Calculated properties

Crystal  System  Functional  Remark  0 K thermochemical threshold energy [eV]
dissociative electron capture by gaseous C2H5F to give CH3CHF + H⁻  parent molecule: fluoroethane  B2GP-PLYP-D3(BJ)//ωB97X-D3(BJ)  not checked against measurements  3.60
gas-phase dissociative electron attachment e⁻ + RhMeF → RhMe⁻ + F  -  r²SCAN-D4//ωB97X-D3(BJ)  not checked against measurements  3.05
gas-phase dissociative ionization e⁻ + SnCp → Sn + Cp⁺ + 2 e⁻  -  CCSD(T)//ωB97X-D3(BJ)  not checked against measurements; an atom's spin-orbit lowering may be too small  10.78
dissociative electron capture by gaseous MoF4Cl2 to give MoF4Cl + Cl⁻  -  r²SCAN-D4//ωB97X-D3(BJ)  not checked against measurements  -1.29